Simulation summary

With r²SCAN, we obtain for C on N's site next to a vacancy of Ga in wurtzite GaN (P63mc) (remark: C_N–v_Ga(+2) can rearrange into a lower defect; C_N–v_Ga can rearrange into a lower defect) a metastable (3+/2+) level relative to the valence band maximum of -0.19 eV and a metastable (2+/+) level relative to the valence band maximum of 1.27 eV.
Calculations on a substitutional N impurity at the O site neighboring a substitutional C impurity at the Al site in α-Al$_2$O$_3$ with HSE06 yield a metastable acceptor ionization energy (0/-) of 5.80 eV, a metastable (0/-) level's depth below the conduction band minimum of 2.30 eV, a metastable (-/2-) level relative to the valence band maximum of 5.00 eV and a metastable (-/2-) level's depth below the conduction band minimum of 3.10 eV.
With HSE06, we obtain for H in an interstitial position in ZrSiO$_4$ (I4$_1$/amd) a metastable (+/0) level relative to the valence band maximum of 5.81 eV, a metastable donor ionization energy (+/0) of 0.64 eV, a metastable acceptor ionization energy (0/-) of 3.63 eV and a metastable (0/-) level's depth below the conduction band minimum of 2.82 eV.
Calculations on a substitutional Sr impurity at the La site neighboring a substitutional N impurity at the O site in hexagonal La$_2$O$_3$ (P-3m1) with HSE06 (remark: the host may rearrange around N_O–Sr_La(+4); N_O–Sr_La(+4) may not be converged) yield a metastable (5+/4+) level relative to the valence band maximum of 0.29 eV and a metastable (5+/4+) level's depth below the conduction band minimum of 5.02 eV.